Simulation summary

Formula, Symmetry, Case, Method, Remark, Result
amorphous SiO2 slab bearing 4.1 OH per square nanometer of surface, -, "band of the skeletal bend at CH bonded to two C and Hf (mixed with the skeletal bend at Hf bonded to five C and three O; bend of CH bonded to two C and Hf; 2 modes per cell) at the reacting site after the step O-H* + (O)2Hf(C5H5)(NMe2)* → (O)3Hf(C5H5)* + HNMe2 (earlier: HfCp(NMe2)3 binds at O-H and loses NMe2 as HNMe2, then the grafted group loses NMe2 as HNMe2 to another O-H), slab model with a cell area of 1.5 nm²", DFT-PBEsol, "such values missed their lab check in r2SCAN+rVV10; one small patch, and a learned potential made the glass; the product may have lower forms", harmonic vibrational frequency (intensity-weighted average) 830 1/cm
cubic Y2O3, Ia-3, "Hf on Y's site next to Si on Y's site, charge 0, C1 symmetry, local vibrational mode: the 2nd highest of 3, mainly a stretch of O-Si", RPBE at r²SCAN's lattice, "its lab check passed, but had no case like this", harmonic wavenumber 733 1/cm